Computed values

According to r²SCAN+rVV10, CaZn2P2(0001) [P-3m1] on top of Si(111) [Fd-3m] has a minimum atom–atom distance between film and substrate of 2.43 Å. At the r²SCAN+rVV10 level, TiSi(110) [Pnma] on top of Al2Ge2O7(100) [C2/c] shows a minimum atom–atom distance between film and substrate of 1.67 Å and an interfacial dipole of -1.15 eV. According to r²SCAN+rVV10 with HSE06 band edges, a ZrB12(111) [Fm-3m] contact on SrMg2Sb2(0001) [P-3m1] (remark: this method failed a lab check: a barrier's change between two metals on one substrate) has an electron injection barrier of 0.62 eV and a hole injection barrier of 0.68 eV. At the r2SCAN level, crystalline PdV on amorphous ZrO2 with 2 O/nm² between them (remark: a learned potential made the glass) shows an electrode work function (WF) after interface cleavage of 4.799 eV and a work of separation W_sep without relaxation of 2.987 J/m². According to r²SCAN+rVV10 with HSE06 band edges, the ZnSb(001) [Pbca]/Cu3PSe4(010) [Pmn21] heterointerface has a barrier height for holes going from ZnSb to Cu3PSe4 of 0.74 eV. According to r2SCAN, YGa6 on GaAs(110) has a specific interfacial energy of 0.28 J/m². According to r²SCAN+rVV10, I41/a SrWO4(001) on Cm AlGa3N4(010) [wurtzite (11-20)] has a separation work of 1.77 J/m², a minimum atom–atom distance between film and substrate of 1.80 Å and an interfacial dipole of -0.23 eV. According to r²SCAN+rVV10, Al4CO4(010) [Cmc21] on top of PbO(100) [Pbcm] has a separation work of 0.29 J/m², a minimum atom–atom distance between film and substrate of 3.07 Å and an interfacial dipole of 0.48 eV. At the r²SCAN with HSE06 band edges level, LaSn3 on 3C-SiC(100) (remark: this method failed its lab check) shows an electron injection barrier of 0.15 eV and a hole injection barrier of 2.07 eV. At the a dielectric-dependent hybrid with spin–orbit coupling level, the β-Ga2O3/β-(AlxGa1−x)2O3 (x = 0.125) interface (substrate: β-Al0.25Ga1.75O3(−201)) shows a barrier height for electrons going from β-Ga2O3 to β-Al0.25Ga1.75O3 of 0.192 eV, a calculated bandgap of β-Ga2O3 of 5.118 eV and a calculated bandgap of β-Al0.25Ga1.75O3 of 5.306 eV. At the r²SCAN+rVV10 level, the Li(110)/Ta2C(01−12) (anti-CdI2 structure) interface shows an ideal work of separation (W_sep) of 2.20 J/m², a min(W_sep, 2γ_metal) of 1.10 J/m², a θc of 0 ° and a metal–substrate distance of 1.75 Å. According to r²SCAN+rVV10, the Sr(111)/Hf-terminated HfB2(0001) (aluminium diboride structure) interface has an ideal work of separation (W_sep) of 2.04 J/m², a θc of 0 ° and a metal–substrate distance of 3.14 Å. At the r²SCAN+rVV10 level, V5Si3(110) [I4/mcm] on top of Mg2Sn(110) [Fm-3m] (remark: this method failed a lab check: work of separation) shows a separation work of 2.26 J/m². At the r²SCAN+rVV10 with HSE06 band edges level, F-43m BP(100) on Fm-3m ScN(100) shows a barrier height for holes going from BP to ScN of 0.23 eV and a barrier height for electrons going from ScN to BP of 1.26 eV. At the r²SCAN+rVV10 with HSE06 band edges level, the CsCuO(110) [Cmcm]/K2Te(111) [Fm-3m] heterointerface shows a barrier height for holes going from CsCuO to K2Te of 0.27 eV and a barrier height for electrons going from K2Te to CsCuO of -0.33 eV. At the r²SCAN with hybrid band edges level, GaN with a Zr0.9Dy0.1O1.95 overlayer (remark: a learned potential made the glass; this method failed a lab check: barrier for electrons; 4f levels left out) shows a conduction-edge offset (barrier for electrons) of 1.257 eV. According to dielectric-dependent PBE0, Ge with a BNbO4 overlayer (remark: a learned potential made the glass; this method failed its lab check) has a calculated band gap of the dielectric of 6.015 eV. At the r²SCAN+rVV10 level, the Ag(001)/Ru-terminated RuSi(111) (caesium chloride structure) interface shows an ideal work of separation (W_sep) of 2.45 J/m², a min(W_sep, 2γ_metal) of 2.45 J/m², a θc of 27 ° and a metal–substrate distance of 1.91 Å. According to r²SCAN+rVV10, Ti3Ge(100) [I-4] on top of Pd7Se2(10-1) [P21/c] has a separation work of 4.14 J/m², a minimum atom–atom distance between film and substrate of 2.37 Å and a contact potential Vc of -1.63 eV. At the r²SCAN+rVV10 level, Rh(111) on Ni2B(101) (CuAl2 structure) shows an ideal work of separation (W_sep) of 4.62 J/m², a min(W_sep, 2γ_metal) of 4.62 J/m², a θc of 43 ° and a metal–substrate distance of 1.71 Å. According to r²SCAN+rVV10 with HSE06 band edges, a WC(10-11) [P-6m2] contact on MgB4(100) [Pnma] (remark: this method failed a lab check: a barrier's change between two metals on one substrate) has an electron injection barrier of 0.75 eV and a hole injection barrier of -0.08 eV. At the r²SCAN+rVV10 level, Zr(0001) [P63/mmc] on top of GeS(100) [Pnma] shows a minimum atom–atom distance between film and substrate of 2.51 Å and an interfacial dipole of -0.31 eV. At the r2SCAN level, 4H-SiC with a Si0.8B0.2O1.9 overlayer (remark: a learned potential made the glass) shows a density of the insulating layer of 2.177 g cm⁻³ and an optical dielectric constant of the insulator of 2.142. According to HSE06 with spin–orbit coupling, the AlP/AlxGa1−xP (x = 0.625) interface (substrate: GaP(001)) has a barrier height for electrons going from AlP to Al0.625Ga0.375P of 0.224 eV, a barrier height for holes going from AlP to Al0.625Ga0.375P of -0.223 eV, a calculated bandgap of AlP of 2.204 eV and a calculated bandgap of Al0.625Ga0.375P of 2.206 eV.